{"compound": "FeCo₄", "space_group": "I4/m, no. 87", "method": "PBEsol+DMFT at 600 K with a fixed double counting", "magnetic ions' share of the states at the poorer edge of the gap by DMFT, taken as 0 if there is no gap or a wide band sets it [%]": 0.00}
{"compound": "švenekite (CaH₄As₂O₈)", "method": "r²SCAN+rVV10", "bulk modulus [GPa]": 49}
{"compound": "Li₃Pd₂H₄", "space_group": "I4/mmm, no. 139", "method": "the RPA on the volume (on r²SCAN's orbitals)", "volume by the RPA [Å³ per atom]": 8.66}
{"compound": "ThCo₂Sn₂(100) surface", "space_group": "P4/nmm, no. 129", "method": "r2SCAN", "work function [eV]": 4.18}